Simulation summary

Mn$_4$La$_5$Si$_4$H$_6$ (I4/mmm), transition: Néel; r2SCAN disordered spins, mean field; mean-field Néel temperature T_N from disordered spin configurations: 1119 K
Ni7O8 (Fm-3m), transition: Néel; r2SCAN disordered spins, mean field; mean-field Néel temperature T_N from disordered spin configurations: 670 K
MnBa$_2$TeO$_6$ (Fm-3m), transition: Néel; r2SCAN disordered spins; mean-field Néel temperature T_N from disordered spin configurations: 47 K
RbFeO$_2$ (rubidium ferrite) (Pna2$_1$), transition: Néel; r2SCAN disordered spins, mean field; mean-field Néel temperature T_N from disordered spin configurations: 1757 K